Computed values

r²SCAN+D3(BJ) run on C4H12Br4CuN2 (C2/c) finished: max. atomic spin moment ms = 0.498 Bohr magnetons
sX-LDA run on O (P4_2/mnm, tetragonal), 8 GPa finished: max. atomic spin moment ms = 0.888 Bohr magnetons
Hartree-Fock run on MgVSe2 (C2/m, monoclinic) finished: max. atomic spin moment ms = 2.773 Bohr magnetons
HSE06 run on CuMnGaS3 (P1, triclinic), spin-parallel state finished: max. atomic spin moment ms = 4.412 Bohr magnetons
OFR2 run on UTi2O6 (C2/m, monoclinic) finished: max. atomic spin moment ms = 1.662 Bohr magnetons
B3LYP run on Mg6MnO8 (Fm-3m, cubic) finished: max. atomic spin moment ms = 2.907 Bohr magnetons
HSEsol run on La4Ni3PtO10 (P-1, triclinic), -2% equibiaxial strain in (001) finished: max. atomic spin moment ms = 1.709 Bohr magnetons
HSE12s run on BaRuSbO6 (P312, trigonal) finished: max. atomic spin moment ms = 2.258 Bohr magnetons
PBEsol run on Sr2UCu2S5 (C2/m, monoclinic), uniaxial strain ε = +1% along [001] finished: max. atomic spin moment ms = 1.735 Bohr magnetons, strain-induced change in total energy = 0.546 meV/atom, uniaxial stress (tension positive) = 0.850 GPa
HISS run on HoTlSe2 (R-3m, rhombohedral) finished: max. atomic spin moment ms = 3.995 Bohr magnetons
HSE06 run on AlVNb2O8 (Cm, monoclinic), (001)-layered antiferromagnetic order finished: max. atomic spin moment ms = 1.821 Bohr magnetons
PBE+U run on CsCrV2O7 (P2/c, monoclinic) finished: max. atomic spin moment ms = 2.920 Bohr magnetons
r²SCAN+D3(BJ) run on V2Re2Se5Te3 (P3m1, trigonal) (remark: doubtful) finished: max. atomic spin moment ms = 1.258 Bohr magnetons
r2SCAN run on CuAs2O4 (P42/mbc), +1.5% biaxial strain in the (110) plane finished: max. atomic spin moment ms = 0.679 Bohr magnetons
HSEsol run on MgVBr6 (R-3, rhombohedral), +3% (0001) biaxial strain, out-of-plane dimension fixed (remark: doubtful: the run may have ended in a false, metastable or unconverged electronic or spin state) finished: max. atomic spin moment ms = 1.659 Bohr magnetons
AM05 run on LiOsBi2O6 (R3, rhombohedral) (remark: doubtful: the smearing may have much effect on the result) finished: max. atomic spin moment ms = 1.398 Bohr magnetons